In the lab, Sr3Al2As4 (C2/c) shows a density of 4.259 g/cm³ (monoclinic, 200 K, from X-ray cell). Sr3Al2As4 (space group C2/c) was studied in r2SCAN meta-GGA, where its density equals 4.22 g/cm3 and its cohesive energy per atom equals 3.84 eV per atom.

Within r2SCAN+rVV10, BiHf7Si7BO32 (space group P-42m) is found to have a net magnetic moment μ of 0.00 μ_B/atom.

TlYSe2 (space group P-3m1) was studied in HSE06+D3, where its calculated electronic band gap equals 0.73 eV.

Within r2SCAN+rVV10, Li2PaI6 (space group Pnma) (remark: the magnetic order is undecided) is found to have a net magnetic moment μ of 0.11 μ_B/atom.

Within r2SCAN+D4, TaMoTe4 (space group Pmn2_1) is found to have a cell volume per atom of 26.2 Å3/atom.

Within HSE06 hybrid DFT, Cs7Zn12InSe16 (space group P1) is found to have a calculated electronic band gap of 3.38 eV.

Experimentally, Zr3N4 (cubic (c-Zr3N4), I-43d) has a band gap of 1.6 eV. Within r2SCAN meta-GGA, zirconium(IV) nitride (Zr3N4) (space group Cmcm) is found to have a calculated smallest valence-to-conduction band separation at the same k-point of 0.46 eV.

Within DD-r2SCANH with spin-orbit coupling, CaYAlTiO6 (space group Pc) is found to have an excess of the smallest direct bandgap over the fundamental bandgap at the DD-r2SCANH level of 0.00 eV.

Within HSE06 hybrid DFT, barium hexafluorostannate (BaSnF6) (space group R-3) is found to have a calculated electronic band gap of 7.84 eV.

CaRhSn (space group Pnma) was studied in r2SCAN meta-GGA, where its calculated electronic band gap equals 0.00 eV.

Within r2SCAN meta-GGA, Tl9GaTi3O12 (space group P21) is found to have a B0 of 15 GPa.

GdIn17As6Se36 (space group P1) was studied in r2SCAN+rVV10, where its B0 equals 26 GPa.